Computed values

With r²SCAN, we obtain for the (02$\bar{1}$) surface plane of Cl$_{6}$Mg [P$\bar{1}$] a surface energy per unit area of 0.08 J m-2.